Calculations on Ni replacing Fe in Fe3Te8 (space group R-3) (1 in 9) with optPBE-vdW (remark: doubtful) yield a spin polarisation near the Fermi level of -38.65 %.

With HSEsol, we obtain for a (001)-oriented slab of CrAl12 (about 8 Å thick, with Ga for the outermost Al) a spin polarisation near the Fermi level of 20.96 %.

Calculations on the (11-20) surface of CoPd (space group P-6m2) (5.3 Å film) with r2SCAN (remark: doubtful) yield a spin polarisation near the Fermi level of -51.84 %.

Calculations on a TaNbMoMn(110) slab (space group P4mm) (6.6 Å film) with r2SCAN (remark: doubtful) yield a spin polarisation near the Fermi level of -27.66 %.

Calculations on the (110) surface of Fe5CoNi4 (space group P4/mmm) (5.2 Å film) with PBEsol (remark: doubtful) yield a spin polarisation near the Fermi level of -69.66 %.

With optB88-vdW, we obtain for La4MoSeS2Te8 (space group Cm) a spin polarisation near the Fermi level of -10.28 % and a largest spin moment on one atom of 0.873 μB.

Calculations on a MgMnAu2(110) slab (space group P4/mmm) (6.8 Å film) with PBEsol (remark: doubtful) yield a spin polarisation near the Fermi level of -33.53 %.

With r2SCAN, we obtain for a Co2Ni(001) slab (space group I4_1/amd) (15.5 Å film) (remark: doubtful) a spin polarisation near the Fermi level of -63.78 %.

Calculations on a CoPt5(010) slab (space group Cmmm) (5.8 Å film) with r2SCAN (remark: doubtful) yield a spin polarisation near the Fermi level of -8.25 %.

Calculations on a neutral Cu-on-Ti antisite in Cu2Ti3CrS8 (space group R-3m) (28-atom cell) with HSE06 (remark: not the ground state; doubtful) yield a spin polarisation near the Fermi level of 14.82 % and a net spin moment of the cell of 4.849 μB.

With HSE06, we obtain for a MnPd3Ga2(110) slab (space group P4/mmm) (4.4 Å film) (remark: doubtful) a spin polarisation near the Fermi level of 14.01 %.

With HSE06, we obtain for Fe substituting for Au in Sr2CoAuN (space group P4/mmm) (1 in 6) a spin polarisation near the Fermi level of -1.10 %, a net spin moment of the cell of 3.106 μB and a largest spin moment on one atom of 3.148 μB.